| Formula | Symmetry | Case | Theory | Remark | Result | measured |
|---|---|---|---|---|---|---|
| MgNi6ZnN2 | Fm-3m | - | linear response in PBEsol | - | electron-phonon coupling λ 1.52 | - |
| α-sodium monouranate | - | - | an optimally tuned hybrid (PBE-based) | - | tuned share of exact exchange at short range 23.2 %; spread of the Wannier function that it's tuned on 1.06 Å² | - |
| ordered MgSe0.8S0.2 | Cmc2_1 | temperature: 900, bands: hse06, carriers: electrons, doping: 19 | strained cells' stresses (r²SCAN) | - | longitudinal modulus, as AMSET was given it 75 GPa | - |
| BaGa2GeS6 (BGGS) | P1 | - | HISS | - | calculated band gap by HISS 4.28 eV; calculated excess of the least direct gap over the band gap by HISS 0.13 eV | BaGa2GeS6 (trigonal, R3): band gap 3.26 eV |
| Zn3MnS4 | I-42m | - | r²SCAN+U | - | bulk modulus 74 GPa | - |
| Zn3TeSe2 | Cc | wavelength: 580, thickness: 500, diameter: 5, bias: 0, gap: G0W0, bands: semilocal | a photodiode's simulation (drift-diffusion, with G0W0's gap and AMSET on r²SCAN's bands) | - | quantum efficiency at 580 nm 0.00 %; bandwidth-efficiency product 0.00 GHz | - |
| ZnSnF4 | Cmc2_1 | - | hybrid DFT (HSE06) | - | calculated least direct gap 5.53 eV | - |
| Ti4Co7Ge6 | Im-3m | - | DFT (r2SCAN) | - | density 7.83 g/cm³; energy above competing phases 30 meV/atom; cohesive energy 4.84 eV/atom; states at Fermi level 0.49 per eV per atom | - |
| CaHf3N4 | P6_3/mmc | - | DFT (r2SCAN) | - | formation energy -1.9 eV/atom | - |
| MnFe2Ga3 | P4/mmm | - | DFT (r2SCAN) | - | density 7.70 g/cm³; cohesive energy 3.59 eV/atom; states at Fermi level 0.336 per eV per atom | - |
| ZrMoAl6 | P4/mmm | - | DFT (r2SCAN) | - | formation energy -0.4 eV/atom | - |
| CaRhGe | P4/nmm | spin-orbit: if heavy | linear response in r²SCAN | - | electron-phonon coupling λ 0.29 | - |
| Ho2O2(CN2) | P-3m1 | - | BSE on r²SCAN | - | linear dichroism of the O K edge 1.61 Mb; depth of the O K edge's first peak under the conduction band by the Bethe-Salpeter equation 0.9 eV | - |
| ZrSeS | P3m1 | - | hybrid DFT (HSE06) | - | calculated least direct gap 2.00 eV | - |
| ordered MgSe0.2S0.8 | I4/mmm | - | DFT (r2SCAN) | - | bulk modulus 76 GPa | - |
| Lu2AuHg | Fm-3m | - | DFT (r2SCAN) | - | formation energy -0.7 eV/atom | - |
| K2MnV2O7 | P-42_1m | - | r²SCAN+U with the gap of HSE06, with independent particles | - | film's extinction coefficient k at 193 nm 1.00; film's refractive index n at 193 nm 1.81 | - |
| ordered Sr0.75Ca0.25O | I4/mmm | - | DFT (r2SCAN) | - | formation energy -3.0 eV/atom | - |
| Ba3Lu2MoO9 | P-3m1 | - | DFT (r2SCAN) | - | electronic permittivity 4.73; lowest optical vibration at Γ -41 cm⁻¹; highest vibration at Γ, with the longitudinal shift 788 cm⁻¹ | - |
| monoclinic tungsten trioxide | P2_1/c | - | r²SCAN+U | - | density 7.21 g/cm³; energy above competing phases -57 meV/atom | density 7.16 g/cm³ (crystalline, approximate) |
| Co4GaGe3 | R3 | double counting: fixed, bands: r2scan, kelvin: 300 | r²SCAN+DMFT at 300 K with a fixed double counting, paramagnetic, with an assumed rate for phonons | with mostly assumed scattering | paramagnet's resistivity at 300 K by DMFT 102 μΩ cm | - |
| LaAuCd | P-62m | - | DFT-PBEsol | - | formation energy -0.7 eV/atom | - |
| MAX-phase Ti2GaN | - | - | the RPA on the bulk modulus (on r²SCAN's orbitals) | - | bulk modulus by the RPA 169 GPa | bulk modulus 189 GPa (hexagonal, fit to compression data up to about 50 GPa) |
| In2TeS4 | C2/m | - | DFT (r2SCAN) | - | density 4.38 g/cm³; energy above competing phases 72 meV/atom | - |
| AgZnInTe3 | C2221 | (310) surface | r²SCAN+rVV10 | - | surface energy 0.4 J/m2 | - |
| YZnPO | R-3m | temperature: 300, mass of: Y, mass: 140.9 | Boltzmann equation in the hybrid HSE06, with Y's mass set to 140.9 | - | share of the lattice thermal conductivity that is tunnelling between modes at 300 K by the Boltzmann equation in HSE06, with one element's mass changed 2.80 %; share of the heat-carrying phonons' scattering that is by four-phonon collisions at 300 K by the Boltzmann equation in HSE06, with one element's mass changed 6.0 %; free path beyond which half of the heat is carried at 300 K by the Boltzmann equation in HSE06, with one element's mass changed 51.1 nm; lattice thermal conductivity along a at 300 K by the Boltzmann equation in HSE06, with one element's mass changed 8.14 W/(m K); lattice thermal conductivity along b at 300 K by the Boltzmann equation in HSE06, with one element's mass changed 8.14 W/(m K); lattice thermal conductivity along c at 300 K by the Boltzmann equation in HSE06, with one element's mass changed 4.99 W/(m K) | - |
| ScCu3Al2 | P6_3/mmc | (10-13) surface | DFT (r2SCAN) | - | surface energy 1.6 J/m2 | - |
| Sr2Mn2O5 | Pbam | - | hybrid DFT (HSE06) | without scattering by spins | lattice thermal conductivity along a at 300 K by the Boltzmann equation in HSE06 4.35 W/(m K); lattice thermal conductivity along b at 300 K by the Boltzmann equation in HSE06 4.04 W/(m K); lattice thermal conductivity along c at 300 K by the Boltzmann equation in HSE06 6.24 W/(m K); mean lattice thermal conductivity with one isotope of each element at 300 K by the Boltzmann equation in HSE06 4.90 W/(m K); lattice thermal conductivity in its best direction at 300 K by the Boltzmann equation in HSE06 6.24 W/(m K) | - |
| Sr2OsTaO6 | C2/m | (111) surface | DFT (r2SCAN) | - | work function 3.9 eV | - |
| YSbSe3 | P2_1/m | - | ensemble Monte Carlo (on r²SCAN's valleys corrected by HSE06) | - | mean velocity of electrons over their first 50 nm at 100 kV/cm 0.85 10⁷ cm/s; drift velocity of electrons at 100 kV/cm 0.86 10⁷ cm/s | - |
| Zr2CAs | P63/mmc | - | DFT (r2SCAN) | - | net magnetic moment 0.0 μB/atom | - |
| SrPd2Zn2 | I4/mmm | - | DFT (r2SCAN) | - | spin polarisation of the current, negative for the minority spin 0.00 %; lowest plasma frequency of any direction 3.53 eV; highest plasma frequency of any direction 4.64 eV; resistivity times mean free path 19.2 10⁻¹⁶ Ω m²; resistivity times mean free path, along the best axis 17.5 10⁻¹⁶ Ω m²; resistivity times mean free path, along the worst axis 24.0 10⁻¹⁶ Ω m² | - |